{"formula": "substitutional H on an O site in amorphous tin zinc oxide (Sn/Zn = 1/2)", "case": "mean over sites", "xc": "HISS", "remark": "a learned potential made the glass; not checked against measurements", "reaction energy per H for filling the vacancy from H₂ gas (negative = favorable), charge state 0 when empty and +1 when filled, Fermi level at the CBM [eV]": 0.16, "reaction energy per H for filling the vacancy from H₂ gas (negative = favorable), charge state +2 when empty and +1 when filled, Fermi level at the CBM [eV]": -1.18}
{"formula": "hydrogen-occupied oxygen vacancy (one H) in a-In-Sn-Zn-O, metal atomic ratio In:Sn:Zn = 4:1:1", "case": "mean over sites", "xc": "DD-PBE0", "remark": "a learned potential made the glass; not checked against measurements", "reaction energy per H for filling the vacancy from H₂ gas (negative = favorable), charge state 0 when empty and +1 when filled, Fermi level at the CBM [eV]": -0.29, "reaction energy per H for filling the vacancy from H₂ gas (negative = favorable), charge state +2 when empty and +1 when filled, Fermi level at the CBM [eV]": -0.14}